{"formula": "a free-standing (100) film of 6 cation layers cut from antipolar orthorhombic (Pbca) HfO2", "case": "indexed on a 10.0 × 5.2 × 5.0 Å cell, with 1 H2O taken up on each face per 26 Å² cell", "xc": "r²SCAN+rVV10", "remark": "not checked against measurements", "ECN of cation layer 1 from each surface, averaged over the two sides": 6.1, "ECN of cation layer 2 from each surface, averaged over the two sides": 6.9, "ECN of cation layer 3 from each surface, averaged over the two sides": 6.9}
{"formula": "amorphous Al2O3 with 7.2 OH per nm²", "case": "MoOF4 adsorbed on a full inhibitor layer of (dimethylamino)trimethylsilane (bound by SiMe3(NMe2) + H* → SiC3H9* + C2H7N; 2.7 per nm²), less one molecule per cell,, 1.11 nm² cell", "xc": "HSE06-D3(BJ)//r²SCAN+rVV10", "remark": "not checked against measurements; one patch of a glass that a learned potential made; the slab has a lower form", "adsorption energy for molecular (undissociated) adsorption, negative if favourable [eV]": -1.47}
{"formula": "polar o-phase HfO2 with Ce replacing 12.5% of the cations plane by plane, in adjacent cation planes normal to its a axis", "case": "Hf28Ce4O64 cell, zero applied stress, homogeneous P reversal with polar → spacer and spacer → polar layer transformation", "xc": "r2SCAN", "remark": "the same calculation in r2SCAN+rVV10 missed its lab check; another path to the same state is lower; real films switch at far lower fields", "theoretical intrinsic coercivity from the steepest slope of the polarization-reversal path, forward [MV/cm]": 12.6, "homogeneous-switching coercive field from the path's steepest slope, backward [MV/cm]": 12.6}
{"formula": "formation of SiH2(OH)2 and GeH4 from H2O and SiH2(OH)(GeH3) in aqueous solution", "case": "non-ionized species at 1 mol·L⁻¹ in pure water, solvent not modeled explicitly", "xc": "PBE0-D3(BJ)/SMD//B3LYP-D4", "remark": "checked against only a few measurements", "free energy of reaction ΔGr (T = 25 °C) [kJ mol⁻¹]": -85.8}
{"formula": "pristine TiN(100)", "case": "reaction Ru(EtCp)(dmpd) → C14H19Ru* + H* (by C-H scission, with the H going to the surface's N; Ru(EtCp)(dmpd) = (2,4-dimethylpentadienyl)(ethylcyclopentadienyl)ruthenium), in-plane cell area 1.16 nm², pressure of the gas 10 Pa", "xc": "transition-state theory on rev-vdW-DF2//r²SCAN+rVV10", "remark": "this method missed its lab check on sticking probabilities; with estimated vibrations", "log10 k_fwd (k_fwd in s⁻¹, adsorbed reactant) at 250 °C": 2.8}
{"formula": "hydroxylated MgO(111), with 13.1 bridging OH per nm²", "case": "C atom (bonded to 3 H and Al; one of 2 alike) of intact adsorbed AlMe2Cl, coverage 1.09 per nm²", "xc": "PBEsol ΔSCF on r²SCAN+rVV10 geometries", "remark": "its lab check passed, but had no case like this", "C 1s binding energy (referenced to the vacuum level of the adsorbate-free surface, calibrated to one measured line) [eV]": 286.64}
{"formula": "H2O adsorbate on the mixed molybdenum/nitrogen termination of beta-Mo2N(001)", "xc": "RPBE//rev-vdW-DF2", "remark": "the same calculation in rev-vdW-DF2 missed its lab check on binding energies", "adsorption Gibbs free energy ΔG_ads(T, p) at T = 200 °C and p = 10 Pa, harmonic approximation [eV]": 0.75, "adsorption Gibbs free energy ΔG_ads(T, p) at T = 300 °C and p = 10 Pa, harmonic approximation [eV]": 0.96, "adsorption Gibbs free energy ΔG_ads(T, p) at T = 400 °C and p = 10 Pa, harmonic approximation [eV]": 1.18}
{"formula": "second intermediate in the aqueous cleavage of the Si-N bond of Si(CH3)(OH)2-NHSiH3 (a cluster model of SiCN) by F⁻", "case": "3 further explicit waters, etchant at 1 mol/L, associative path; at this point: adduct", "xc": "B3LYP-D4/C-PCM", "internuclear distance of the scissile Si–N bond to the leaving group [angstrom]": 2.097, "d(Si–F) of the new bond [angstrom]": 1.727, "∠(new bond, bond to LG) [deg]": 173}